First-principles data

formula & space group & case & functional & remark & result \\
\hline
HfZrTi2S8 & C2/m & sheet, 2 layers & rVV10 & - & calculated E_g 0.47 eV \\
TaNi4Ga & C2/m & (010) surface, 7.8 Å film & HSEsol & - & calculated E_g 0.00 eV \\
Ni3 Pt4 & R3 & neutral platinum antisite on the nickel site, 28-atom cell, Pt-rich & PBEsol & - & formation energy 0.04 eV \\
BaCaTe4 & P4/nbm & (100) surface, 10.3 Å film & N12 & - & conduction band minimum below the vacuum level 3.36 eV \\
Ca1 Y1 Zn10 & Pmmm & neutral calcium interstitial, 24-atom cell & r²SCAN & - & largest atomic shift in the host crystal 0.682 angstrom \\
Ag1 Mn1 Zn1 & P4/nmm & neutral carbon in an interstitial position, 24-atom cell, from the pure elements & r²SCAN & doubtful: the cells may be in different spin or electronic states, so their differences needn't come from the stated change & formation energy -2.25 eV \\
NiSi2 & Fm-3m & Re substituting for Si, 1 in 32 & PBEsol & doubtful & substitution energy E_sub 1.04 eV \\
Ag1 F6 Fr2 K1 & Fm-3m & neutral lithium in an interstitial position, 30-atom cell & HSE06 & doubtful: the average over energy may be far from the value at the Fermi level itself, and can even change the other way & density of electronic states g(E) within roughly 0.4 eV on either side of the Fermi level 0.265 states/eV per atom \\